Crystal; Case; Method; Result
Al/Ni-terminated NiAl(110) with Si at the transition state for inward diffusion; 1.4 Si atoms/nm², between its most stable site on the surface and that 2.15 to 4.3 Å deep; rev-vdW-DF2; "vertical position of Si above the clean surface's outermost atoms -4.11 Å; Si–Ni nearest-neighbour distance 2.08 Å; Si–Al nearest-neighbour distance 2.25 Å; net Bader charge of Si -0.49 e"
atomic Si on the Rh(100) surface; 1.7 Si atoms/nm², most stable site; rev-vdW-DF2; "vertical position of Si above the clean surface's outermost atoms 1.33 Å; Si–Rh nearest-neighbour distance 2.34 Å; net Bader charge of Si 0.79 e"
Si_Mo in Mo₃Si(110) (Si termination, depth 2.4 Å); -; rev-vdW-DF2; "vertical position of Si above the clean surface's outermost atoms -2.57 Å; Si offset from the lattice site 0.25 Å; Si–Mo nearest-neighbour distance 2.41 Å; Si–Si separation to the closest silicon atom 2.49 Å; net Bader charge of Si -0.06 e; largest atomic displacement in the host lattice 0.25 Å"